Pb2GeBr6 (space group P-31m), neutral Pb_Br center, 27-atom supercell, referenced to the pure elements by rVV10 (remark: doubtful) => formation energy 2.8 eV
Pb4SSeTe2 (space group R-3m), neutral Te-on-Pb antisite (next to 3 Se and 3 Te), 32-atom cell, from the pure elements by AM05 (remark: doubtful: it includes the strain energy of another functional's geometry) => formation energy 2.2 eV
MoRu4Al3 (space group P4/mmm), neutral V_Ru center, 32-atom supercell, referenced to the pure elements by OFR2 (remark: doubtful: it includes the strain energy of another functional's geometry) => formation energy 2.1 eV
Nb2Mn3Ge (space group R-3m), neutral V_Ge center, 24-atom supercell, referenced to the pure elements by revTPSS (remark: doubtful: it includes the strain energy of another functional's geometry) => formation energy 4.9 eV
TaRuFeAl (space group F-43m), neutral Fe_Ta center, 32-atom supercell, referenced to the pure elements by PET-OMat-S (machine-learned potential) => formation energy 1.5 eV
Ga5Al3N6As2 (space group P3m1), neutral As-on-Ga antisite (site 5 of 5), 48-atom cell, from the pure elements by DFT (r2SCAN) (remark: doubtful) => formation energy 3.1 eV
PtCu3Al (space group R3m), neutral Pt_Cu center (next to 3 Al, 6 Cu and 3 Pt), 35-atom supercell, referenced to the pure elements by hybrid DFT (HSE06) (remark: doubtful: it includes the strain energy of another functional's geometry) => formation energy -1.1 eV
CaRh2GaGe (space group I4mm), neutral V_Ca center, 25-atom supercell, referenced to the pure elements by DFT (r2SCAN) => formation energy 3.6 eV
V4AuSiC2 (space group P-6m2), neutral vanadium-on-Au antisite defect, 32-atom supercell, referenced to the pure elements by rMS-RPBEl (remark: doubtful: it includes the strain energy of another functional's geometry) => formation energy 0.1 eV
Sr3PtPd8 (space group C2/m), neutral Sr vacancy (16-fold site), 36-atom cell, from the pure elements by DFT (r2SCAN) => formation energy 3.1 eV
InGaAl4As6 (space group P3m1), neutral As_Ga center, 48-atom supercell, referenced to the pure elements by hybrid DFT (HSE06) (remark: doubtful: it includes the strain energy of another functional's geometry) => formation energy 2.3 eV
Mn5Co3 (space group Cmmm), neutral V_Mn center (site 2 of 3), cobalt-rich, 32 atoms/cell by MACE-MPA-0 (machine-learned potential) => formation energy 1.8 eV
FeNi7 (space group I4/mmm), neutral V_Fe center, iron-rich, 32 atoms/cell by MACE-MPA-0 (machine-learned potential) => formation energy 2.0 eV
CdZnSnSe4 (space group I-4), neutral V_Sn center, 35-atom supercell, referenced to the pure elements by PBEsol+D3(BJ) (remark: doubtful: it includes the strain energy of another functional's geometry) => formation energy 4.3 eV
Sr3Ta2TiO9 (space group P-3m1), neutral V_Sr center (site 1 of 2), 45-atom supercell, referenced to the pure elements by MS-PBEl (remark: doubtful: it includes the strain energy of another functional's geometry) => formation energy 1.2 eV
Sr2LaRh4Sb3 (space group P-4m2), neutral Sb vacancy (4-fold site), 30-atom cell, from the pure elements by optB88-vdW (remark: doubtful: it includes the strain energy of another functional's geometry) => formation energy 3.0 eV
Bi2Pd (space group Fm-3m), neutral V_Pd center, palladium-rich, 24 atoms/cell by SCAN (remark: doubtful: it includes the strain energy of another functional's geometry) => formation energy 1.1 eV
NbMn2 (space group P6_3/mmc), neutral V_Mn center (site 1 of 2), niobium-rich, 36 atoms/cell by hybrid DFT (HSE06) (remark: doubtful: it includes the strain energy of another functional's geometry) => formation energy 2.1 eV
Zr3ZnN (space group Cmcm), neutral V_Zr center (14-fold site), 30-atom supercell, referenced to the pure elements by DFT (r2SCAN) => formation energy 3.7 eV
ScIn6GaN8 (space group C2/m), neutral Ga-on-In antisite (site 2 of 3), 32-atom cell, from the pure elements by OFR2 (remark: doubtful: it includes the strain energy of another functional's geometry) => formation energy -0.1 eV
Ti5NbRu6 (space group Immm), neutral V_Ti center (site 2 of 3), 24-atom supercell, referenced to the pure elements by DFT (r2SCAN) => formation energy 3.4 eV
CaLaAgSe3 (space group P2_1/m), neutral V_Ca center, 24-atom supercell, referenced to the pure elements by SCAN+rVV10 (remark: doubtful: it includes the strain energy of another functional's geometry) => formation energy 6.1 eV
Zr10Ga6C (space group P-31m), neutral V_Zr center (site 2 of 3), 34-atom supercell, referenced to the pure elements by SevenNet-0 (machine-learned potential) => formation energy 1.4 eV
Zn4Se3Te (space group Amm2), neutral Zn_Te center, 32-atom supercell, referenced to the pure elements by DFT-PBEsol => formation energy 3.7 eV